DFT results

At the DFT-r2SCAN level, S in an interstitial position in Ru (P6₃/mmc, #194) (lowest-energy site, S coordinated by 6 Ru) shows a minimum S-Ru distance of 2.13 Å and a d(S–nearest ideal Ru site) of 1.89 Å.